First-principles data

Crystal; Symmetry; Case; measured; Theory; Remark; Result
Cd3HfRh8; P3m1, trigonal; -; -; BEEF-vdW; -; N(E) within ~0.4 eV of EF 0.861 states/eV per atom
Cu2Al9; P2_1/c, monoclinic; +2.25% shear deformation between [010] and [100]; -; r2SCAN; -; "N(E) within ~0.4 eV of EF 0.318 states/eV per atom; shearing stress 0.665 GPa"
CoNiV4Se8; P-1, triclinic; at a pressure of 5 GPa; -; PBEsol; -; N(E) within ~0.4 eV of EF 0.698 states/eV per atom
Sr4In2Ag6Sn3Ge5; Fmm2; -; -; r2SCAN+SOC; -; N(E) within ~0.4 eV of EF 0.258 states/eV per atom
V11Mo; Immm, orthorhombic; uniaxial [010] strain of -0.75%; -; PBEsol; -; "N(E) within ~0.4 eV of EF 1.500 states/eV per atom; strain-induced change in total energy 0.474 meV per atom; σ_uniaxial (tensile > 0) -1.593 GPa"
Ti2Co3Zn; P-3m1, trigonal; -; -; HLE17; -; N(E) within ~0.4 eV of EF 0.901 states/eV per atom
CaScAl4; Pmma, orthorhombic; -; -; r2SCAN; -; N(E) within ~0.4 eV of EF 0.476 states/eV per atom
C20H20F6O4PS12; P-1, triclinic; -; -; OFR2; -; N(E) within ~0.4 eV of EF 0.069 states/eV per atom
CrHg3; I4/mmm; -; -; mBEEF; not the ground state; "N(E) within ~0.4 eV of EF 0.410 states/eV per atom; largest single-site spin moment (m_max) 4.196 μB"
Cu6Hf2TaAs6; P-31m, trigonal; +3% (11-20) biaxial strain; -; PBEsol; -; "N(E) within ~0.4 eV of EF 0.368 states/eV per atom; strain-induced change in total energy 14.90 meV per atom; average in-plane stress (tensile positive) 4.841 GPa"
FeCo2Ni9; P4/mmm, tetragonal; at a pressure of 8 GPa; -; PBEsol; -; "N(E) within ~0.4 eV of EF 1.220 states/eV per atom; spin polarisation in the vicinity of the Fermi level -68.00 %; largest single-site spin moment (m_max) 2.715 μB; magnetocrystalline anisotropy energy E_MCA (positive favors an easy axis) -0.021 meV per atom; MCA energy density (+ easy axis, − easy plane) -0.334 MJ/m³; mL (most magnetic element) 0.050 μB"
NpSn3; P4/mmm, tetragonal; -; NpSn3 (AuCu3 type, Pm-3m): ordered moment 0.3 μB (for Np, Mössbauer resonance); PBEsol+SOC; -; "N(E) within ~0.4 eV of EF 1.448 states/eV per atom; largest single-site spin moment (m_max) 3.213 μB; largest magnitude of the atomic orbital moment μL 2.891 μB"
TaSn3S2Se6; P2/m, monoclinic; -; -; rMGGAC; doubtful: the run may have ended in a false, metastable or unconverged electronic or spin state; N(E) within ~0.4 eV of EF 0.201 states/eV per atom
TiCr2AlC2; P63/mmc; +2% uniaxial strain along [0001]; -; TASK; -; "N(E) within ~0.4 eV of EF 0.416 states/eV per atom; spin polarisation in the vicinity of the Fermi level 29.54 %; largest single-site spin moment (m_max) 2.194 μB"
CaCu2O3; Pmmn, orthorhombic; -1% (001) biaxial strain; -; optB86b-vdW; -; N(E) within ~0.4 eV of EF 0.283 states/eV per atom
ZrSnSi6C4Ge4; Amm2, orthorhombic; -; -; r2SCAN; -; N(E) within ~0.4 eV of EF 0.236 states/eV per atom
LaFeSnN; P4/nmm, tetragonal; non-spin-polarized; -; r2SCAN; -; "N(E) within ~0.4 eV of EF 0.995 states/eV per atom; energy relative to the ferromagnetically initialized state 1048 meV per Fe atom"
Ba2FeNbO6; P4/mmm; P4/mmm order with 33% unlike pairs; -; PBEsol; -; "N(E) within ~0.4 eV of EF 0.238 states/eV per atom; spin polarisation in the vicinity of the Fermi level -36.42 %; largest single-site spin moment (m_max) 3.271 μB; total-energy difference E − E(ordered Fm-3m) 4.146 meV per atom"
Hf4Se7Te; P3m1, trigonal; -1.5% (0001) biaxial strain; -; HSE06+D3(BJ); -; N(E) within ~0.4 eV of EF 0.125 states/eV per atom
Ca3Fe2O4Cl2; I4/mmm; -; -; HSE06; -; "N(E) within ~0.4 eV of EF 0.068 states/eV per atom; spin polarisation in the vicinity of the Fermi level -98.88 %; largest single-site spin moment (m_max) 3.663 μB"
Ti4CdAg; Pmmn; -; -; HISS; -; N(E) within ~0.4 eV of EF 0.431 states/eV per atom
HfZrPd12In2; I4/mmm, tetragonal; -; -; rMS-RPBEl; -; N(E) within ~0.4 eV of EF 0.466 states/eV per atom
VCoGe; P-43m, cubic; -; -; r2SCAN; -; "N(E) within ~0.4 eV of EF 0.437 states/eV per atom; total-energy difference E − E(ordered F-43m) 307.8 meV per atom"
InAl3As4; P2/c, monoclinic; -; -; PBEsol; -; "N(E) within ~0.4 eV of EF 0.427 states/eV per atom; total-energy difference E − E(ordered I4/mmm) -18.72 meV per atom"
Ta4Co3Ir3Al6; Fmm2; Fmm2 order with 75% unlike pairs; -; MS-B86bl; -; "N(E) within ~0.4 eV of EF 0.672 states/eV per atom; spin polarisation in the vicinity of the Fermi level -7.41 %; largest single-site spin moment (m_max) 1.570 μB"
Mn3IrRhSe8; Cm, monoclinic; at a pressure of 4 GPa; -; OFR2; not the ground state; "N(E) within ~0.4 eV of EF 0.540 states/eV per atom; spin polarisation in the vicinity of the Fermi level 9.74 %; largest single-site spin moment (m_max) 3.476 μB"
Nb4Mo8IrRh3; Cm, monoclinic; -1.5% (001) biaxial strain; -; r2SCAN; -; "N(E) within ~0.4 eV of EF 1.008 states/eV per atom; strain-induced change in total energy 12.07 meV per atom; average in-plane stress (tensile positive) -8.355 GPa"
TiNiAl4; I212121; -; -; r2SCAN; -; "N(E) within ~0.4 eV of EF 0.485 states/eV per atom; total-energy difference E − E(ordered F222) -65.31 meV per atom"
Ru2NiCuAl2; P4mm, tetragonal; [100] axis strained by +1%, remaining dimensions unchanged; -; PBEsol; -; "N(E) within ~0.4 eV of EF 0.861 states/eV per atom; strain-induced change in total energy 0.994 meV per atom; σ_uniaxial (tensile > 0) 2.611 GPa"
Ta4Ru2NiAl9; P4mm, tetragonal; -; -; r2SCAN; -; "N(E) within ~0.4 eV of EF 0.628 states/eV per atom; Hill shear modulus 71.00 GPa; isotropic Young's modulus in the Voigt–Reuss–Hill (VRH) scheme 186.6 GPa; C11 240.6 GPa; C12 129.6 GPa; C13 138.2 GPa"
Ti2NbCo4Ge4; Immm, orthorhombic; -; -; PBEsol; -; N(E) within ~0.4 eV of EF 0.751 states/eV per atom
Hf4CoP; P4/mcc, tetragonal; uniaxial [001] strain of -2.25%; -; WC; -; N(E) within ~0.4 eV of EF 0.940 states/eV per atom